Calculated properties

- HfPdAgAl (P-42m): PBEsol formation energy per atom -0.49 eV per atom
- VNbO5 (P4/nmm): r²SCAN+D3(BJ) formation energy per atom -2.59 eV per atom
- Sc6SnGeS4 (C2/m): r²SCAN formation energy per atom -1.66 eV per atom
- SrHSeBr (P63mc): r²SCAN formation energy per atom -1.48 eV per atom
- CsCl-type LaIn (Pm3̄m, No. 221): HSE06 formation energy per atom -0.63 eV per atom
- Co2 Ni9 Pt1 (P4/mmm, No. 123): PBEsol formation energy per atom -0.01 eV per atom
- Bi2 In2 S3 Te3 (Pm, No. 6): LDA (remark: doubtful: it includes the strain energy of another functional's geometry) formation energy per atom -0.33 eV per atom
- Cu4 Ge1 Hg2 S8 Si1 (Amm2, No. 38): LDA (remark: doubtful: it includes the strain energy of another functional's geometry) formation energy per atom -0.45 eV per atom